{"formula": "adsorbate-free Ru (0001) facet", "case": "C atom (bonded to 3 H and C; one of 3 alike) of intact adsorbed GaEt3, areal coverage of 0.99 per square nanometer", "xc": "PBEsol ΔSCF on r2SCAN+rVV10 geometries", "remark": "its lab check passed, but had no case like this; at best metastable, as a reacted form is lower", "binding energy of the C 1s photoemission line (zero at the Fermi level, calibrated using one measured line) [eV]": 284.36}
{"formula": "low-cristobalite SiO2 (101) facet terminated by single silanols at 4.9/nm²", "case": "C atom (in a molecule with no bond to the surface; bonded to H, O and C) of intact adsorbed butanal, areal coverage of 0.61 per square nanometer", "xc": "r2SCAN ΔSCF on r2SCAN+rVV10 geometries", "remark": "its lab check passed, but had no case like this; at best metastable, as a reacted form is lower; less sure, as electrons probably drifted into a level that the hole pulls down", "C 1s binding energy (referenced to the vacuum level of the adsorbate-free surface, calibrated to one measured line) [eV]": 293.97}
{"formula": "Mo(110), with half a layer of O in threefold hollows (2×1)", "case": "C atom (bonded to 3 H and C; one of 2 alike) of intact adsorbed ZnEt2, coverage 0.89 per nm²", "xc": "PBEsol ΔSCF on r2SCAN+rVV10 geometries", "remark": "its lab check passed, but had no case like this; at best metastable, as a reacted form is lower", "binding energy of the C 1s photoemission line (zero at the Fermi level, calibrated using one measured line) [eV]": 283.84}
{"formula": "amorphous HfO2 with 6.7 OH per nm²", "case": "C atom (bonded to 3 H and C; the lower in binding energy of 2 such) of intact adsorbed iPrOH, coverage 0.84 per nm²", "xc": "HSE06 ΔSCF on r2SCAN+rVV10 geometries", "remark": "its lab check passed, but had no case like this; one small patch, and a learned potential made the glass", "C 1s binding energy (referenced to the vacuum level of the adsorbate-free surface, calibrated to one measured line) [eV]": 289.57}
{"formula": "Si(100)-(2×1) with every dimer capped by one OH and one H, the OH groups aligned on one side of the row", "case": "C atom (in C7H6O; bonded to H and 2 C; one of 5 alike) of reacted benzaldehyde (inserted into a surface Si-Si bond), areal coverage of 0.85 per square nanometer", "xc": "r2SCAN ΔSCF on r2SCAN+rVV10 geometries", "remark": "its lab check passed, but had no case like this; other products may be lower", "C 1s binding energy (referenced to the vacuum level of the adsorbate-free surface, calibrated to one measured line) [eV]": 289.00}
{"formula": "amorphous Al2O3 bearing 7.2 OH groups per square nanometer", "case": "C atom (bonded to 3 H and C; 0.6 Å above the adsorbate-free surface's top heavy atom) of intact adsorbed acetylacetone (enol), areal coverage of 0.90 per square nanometer", "xc": "PBEsol ΔSCF on r2SCAN+rVV10 geometries", "remark": "one small patch, and a learned potential made the glass; the surface is metastable, as it has a lower form", "C 1s binding energy (referenced to the vacuum level of the adsorbate-free surface, calibrated to one measured line) [eV]": 290.29}